{"compound": "trigonal ordered AlP0.25As0.25Sb0.5", "space_group": "P3m1", "system": "gallium at the aluminum position (Ga_{Al}) (next to 1 As and 3 Sb), 1 in every 36 substituted", "method": "PBEsol", "theoretical widest gap near the Fermi level [eV]": 0.289, "theoretical gap between filled and empty levels [eV]": 0.289}
{"compound": "beta-SeO2", "system": "cadmium at the selenium position (Cd_{Se}) (site 1 of 2), 1 in every 16 substituted", "method": "HSE06+D3(BJ)", "theoretical widest gap near the Fermi level [eV]": 4.096, "theoretical gap between filled and empty levels [eV]": 4.096}
{"compound": "tetragonal MgGeP2", "space_group": "I-42d", "system": "platinum at the magnesium position (Pt_{Mg}), 1 in every 8 substituted", "method": "M06-SX", "remark": "doubtful", "theoretical widest gap near the Fermi level [eV]": 0.962, "experiment": "undoped MgGeP2 (sphalerite, F-43m): band gap 2.0 eV"}
{"compound": "monoclinic BaWO4", "space_group": "C2/c", "method": "HSE06", "theoretical widest gap near the Fermi level [eV]": 6.418, "theoretical gap between filled and empty levels [eV]": 6.418}